Computed values

Task: estimate the SCAN+rVV10 result for tetragonal CdHg3Te4 [I-42m, tetragonal].
Answer: formation energy -0.21 eV per atom

Q: What does r2SCAN give for tetragonal Mo3GeSi5 [I4mm, tetragonal] (ε_biax = +1% in the (110) plane)?
A: The mean atomic volume is 13.9 Å³/atom.

Task: estimate the SOGGA11 result for monoclinic VBr3 [C2/m, monoclinic] (spins antiparallel between neighbouring (001) planes).
Answer: computed electronic band gap 0.00 eV

Q: What does r2SCAN+D3(BJ) give for tetragonal TeI4 [I4_1/amd, tetragonal] (ε_[001] = +0.75%, uniaxial)?
A: The mean atomic volume is 42.9 Å³/atom.

Q: What does BEEF-vdW give for tetragonal FeN [I4/mmm, tetragonal]?
A: The DOS near EF (about ±0.4 eV) is 1.133 states/eV per atom, the Voigt–Reuss–Hill shear modulus is 81.01 GPa, the isotropic Young's modulus in the Voigt–Reuss–Hill (VRH) scheme is 212.1 GPa, the maximum site-projected spin moment is 2.404 Bohr magnetons, the Hill-averaged Poisson ratio is 0.309 and the longitudinal acoustic velocity (polycrystalline average) is 6.616 km/s.

Q: What does PBEsol give for trigonal AgLi2IrH6 [P-3m1, trigonal] (ε_biax = +1% in the (0001) plane)?
A: The computed electronic band gap is 1.69 eV.

Q: What does PBEsol give for tetragonal Na2AlH5 [P4/mmm, tetragonal]?
A: The lowest optical-branch frequency at the BZ center (negative for an imaginary mode) is -266.9 1/cm, the relative permittivity εr (electronic contribution, averaged over directions) is 3.163 and the directionally averaged long-wavelength refractive index is 1.779.

Q: What does PET-OMat-S (machine-learned potential) give for monoclinic Al2W2O7 [C2/m, monoclinic] (at 2.5 gigapascals) (remark: doubtful: it relaxed to a cell whose proportions differ from the given one's by over 8%)?
A: The mean atomic volume is 11.8 Å³/atom.

Task: estimate the HSE06 result for wurtzite-stannite Cu2ZnSnS4 (ε_biax = +2.4% in the (010) plane).
Answer: unit cell dimension a 7.835 angstrom, lattice constant b 6.546 angstrom, lattice parameter c 6.482 angstrom, ρ 4.390 g/cc, average distance from each atom to its closest neighbor 2.362 angstrom and shortest Cu–neighbor distance in the first coordination shell 2.346 angstrom
Experimentally, unstrained Cu2ZnSnS4 (tetragonal, I-4) has a density of 4.49 g/cm³.

Q: What does PBEsol give for tetragonal NbTe4 [P4/mcc, tetragonal] (ε_biax = -1.5% in the (100) plane)?
A: The strain energy is 3.245 meV per atom and the average in-plane stress (tensile positive) is -1.365 GPa.

Task: estimate the PBEsol result for orthorhombic V3C [Pnma, orthorhombic].
Answer: formation energy -0.39 eV per atom

Task: estimate the LDA result for trigonal Zn2Al2S2Se3 [P-3m1, trigonal] (remark: doubtful: it includes the strain energy of another functional's geometry).
Answer: formation energy -0.81 eV per atom

Task: estimate the r2SCAN result for orthorhombic Sc3Pt2Ga [Immm, orthorhombic] (ε_biax = -0.5% in the (010) plane).
Answer: DOS near EF (about ±0.2 eV) 0.496 states/eV per atom, strain energy 0.597 meV per atom and average in-plane stress (tensile positive) -0.798 GPa

Task: estimate the PBEsol+DMFT result for tetragonal InCuFe2Se4 [I-42m, tetragonal].
Answer: max. long-lived d moment (PM state) 3.002 Bohr magnetons and largest instantaneous d-electron local moment 3.113 Bohr magnetons

Task: estimate the PBEsol result for PtIn3 [I4/mmm].
Answer: mean atomic volume 20.5 Å³/atom

Task: estimate the r2SCAN result for rhombohedral Fe7V6 [R-3m, rhombohedral] (remark: doubtful: it includes the strain energy of another functional's geometry).
Answer: formation energy 0.06 eV per atom